2H-SiGe, [0001] axis strained uniaxially by -3.6% | Tersoff (force field) | cell volume per atom: 21 Å³/atom
WReS2Te2 (P-6m2) | r²SCAN+rVV10 | DOS near E_F (about ±0.2 eV): 0.402 states/eV per atom
Rb2KFe3O6 (P-1) | PBE+U | largest local spin magnetic moment μ_spin: 4.210 μ_B
FeCoPtNi (Pmmm), strained +4.5% in shear between [010] and [100] | PBEsol | nearest-neighbor distance averaged over all atoms: 2.491 Å | distance from platinum to the closest atom in its first coordination shell: 2.491 Å | first-shell Pt bond distance (max.): 2.605 Å
Ge3Si3N8 (C2), +2.4% biaxial strain parallel to (010) | PBE (remark: doubtful) | m_h* (harmonic average over directions): 1.473 m_0 | energy difference ΔE with respect to the unstrained lattice: 11.85 meV atom⁻¹
Zr6CN3 (R3), [0001] axis strained uniaxially by +2.25% | PBE | unit cell dimension a: 5.650 Å | c-axis length: 16.19 Å | D_calc: 6.694 g/cc | nearest-neighbor distance averaged over all atoms: 2.287 Å | distance from zirconium to the closest atom in its first coordination shell: 2.281 Å | first-shell Zr bond distance (max.): 2.334 Å
CsCl-type ZrRu, at 4 GPa | WC | DOS near E_F (about ±0.2 eV): 0.302 states/eV per atom
GdPt2GeSi (P4/nmm) | PBE+U | unit cell dimension a: 4.273 Å | c-axis length: 10.07 Å